Calculated properties

1. diamond cubic silicon (Fd-3m), magnesium in an interstitial position (Mg_i), charge +2, atom: Si with 4 Si at 2.34 to 2.44 Å and 1 Mg at 2.50 Å, 2.5 Å from the defect: PBEsol ΔSCF on r²SCAN geometries (remark: such values missed their lab check; one k-point can split like atoms by about 0.3 eV; the frozen core may make Si's shifts 10 to 20% too large) ΔBE(Si 2p) vs. defect-free bulk 0.93 eV
2. lithium copper silicide LiCu2Si (Fm-3m): r²SCAN + Boltzmann transport with electron-phonon scattering (remark: this method missed its lab check on Hall coefficients for a constant mean free path) ordinary R_H (295 K, B → 0) 1.45 ×10⁻¹⁰ m³/C, phonon-limited Hall mobility μ_H at 295 K 27 cm² V⁻¹ s⁻¹
3. amorphous indium gallium zinc oxide with an atomic ratio of In:Ga:Zn = 2:2:1, Zn atom (bonded to 4 O at 1.88 to 2.10 Å), melt-quench model no. 3, without defects: HSE06 on r²SCAN geometries (remark: such values missed their lab check; a learned potential made the glass) QCC C_Q for Zn-67 -21.5 MHz
4. Ir-Al compound IrAl (Pm-3m), isolated 3.14 nm thick (100) slab, 21-atomic-layer slab with two Al-terminated surfaces: PBEsol on rescaled r²SCAN geometries (remark: not checked against measurements) energy ΔE above the bulk crystal at T = 0 K with Al metal as the reservoir for atoms in excess of stoichiometry 0.094 eV atom⁻¹, nominal-area surface energy γ (0 K, excess atoms at the chemical potential of bulk Al metal) 1.77 J/m²